Calculated properties

Calculations on a surface Cu atom (bonded to 9 Cu, and to Br of the adsorbate; 0.1 Å above the adsorbate-free surface's top heavy atom; one of 6 alike) beside reacted GaBr3 (split into BrGa (on Cu) and 2 × Br (on Cu)) on clean Cu(111) (coverage 1.14 per nm²) with r²SCAN on r²SCAN+rVV10 geometries (remark: other products may be lower) yield an initial-state Bader charge of Cu (no core hole) of 0.11 e, a Q<sub>Bader</sub> of Cu (final state, incl. core-hole charge) of 0.61 e and a range of initial-state Cu 2p3/2 core-level shifts among like atoms (max − min) of 0.08 eV.